DFT results

NbTiO4 in I-4m2, (100) surface, 7.8 Å film by r2SCAN meta-GGA (remark: doubtful) -> density of states within about 0.2 eV of the Fermi level 0.156 states/eV per atom
Fe in Fm-3m, (001) surface, 5.1 Å film by GGA-PBE (remark: doubtful) -> density of states within about 0.2 eV of the Fermi level 2.813 states/eV per atom
hcp copper(0001) surface, film thickness 14.9 Å by revPBE -> density of states within about 0.2 eV of the Fermi level 0.342 states/eV per atom
Ta2W2CN3 in Imm2, (100) surface, 5.8 Å film by GGA-PBEsol -> density of states within about 0.2 eV of the Fermi level 0.491 states/eV per atom
Ni<sub>2</sub>Cu<sub>5</sub>(11-20) surface in R-3m, film thickness 3.8 Å by GGA-PBE -> density of states within about 0.2 eV of the Fermi level 0.678 states/eV per atom, spin polarisation near the Fermi level -45.94 %, largest spin moment on one atom 0.608 μB
MnFeP2S6 in C2, sheet, 2 layers by DFT-LDA -> density of states within about 0.2 eV of the Fermi level 0.873 states/eV per atom, spin polarisation near the Fermi level -15.09 %, largest spin moment on one atom 3.767 μB
Zr2N in P42/mnm, (001) surface, 8.2 Å film by DFT-LDA -> density of states within about 0.2 eV of the Fermi level 0.837 states/eV per atom
PdAg<sub>2</sub> in C2/m by GGA-PBE -> density of states within about 0.2 eV of the Fermi level 0.298 states/eV per atom
W2Mo5 in R-3m, (0001) surface, 6.3 Å film by GGA-PBEsol -> density of states within about 0.2 eV of the Fermi level 0.990 states/eV per atom
Au<sub>3</sub>In, (100) film, roughly 7 Å in thickness, outermost Au sites occupied by Li by DFT-LDA -> density of states within about 0.2 eV of the Fermi level 0.478 states/eV per atom
Ti<sub>2</sub>VN<sub>3</sub>(001) surface in I4/mmm, film thickness 18.8 Å by GGA-PBEsol -> density of states within about 0.2 eV of the Fermi level 0.524 states/eV per atom
rutile iridium dioxide by DFT-LDA -> density of states within about 0.2 eV of the Fermi level 0.502 states/eV per atom
marcasite-type copper diselenide(010) surface, film thickness 15.6 Å by r2SCAN+rVV10 -> density of states within about 0.2 eV of the Fermi level 0.547 states/eV per atom
RuIrZnSn in P4mm, (110) surface, 8.8 Å film by GGA-PBE -> density of states within about 0.2 eV of the Fermi level 0.804 states/eV per atom
T′-lanthanum cuprate(100) surface in I4/mmm, film thickness 4.0 Å by optB88-vdW -> density of states within about 0.2 eV of the Fermi level 0.223 states/eV per atom
Ti<sub>2</sub>InC MAX phase(11-20) surface, film thickness 6.2 Å by GGA-PBE -> density of states within about 0.2 eV of the Fermi level 0.878 states/eV per atom